DFT results

Crystal, Symmetry, Theory, net magnetization [μB per atom]
Ag1 Nb1 O3, R-3, r²SCAN, 0.00
Al4 Sc1 V2, I4/mmm, r²SCAN, 0.00
Ba1 Ca1 I6 Li2, Amm2, r²SCAN, 0.00
Li1 Lu1 O2, I41/amd, r2SCAN+D3, 0.00
Mn, Im-3m, r²SCAN, 0.00
Al4 Mo1 W3, P4mm, GGA-PBE, 0.00
Au1 Br8 Ta1, P-1, r2SCAN+D4, 0.00
Mn5 O8, C2/m, r2SCAN+U, 0.00
As1 Cr1 O6 V1, P312, r²SCAN, 0.00
Cl2 Zn1, Pnma, r²SCAN, 0.00
I1 O2, Fdd2, r2SCAN+D4, 0.00
elpasolite Cs2NaLuBr6, Fm-3m, r²SCAN, 0.00